DFT results

AsMnO6Zn [P-31c]; r2SCAN+U; density of states at the Fermi level 0.42 per eV per atom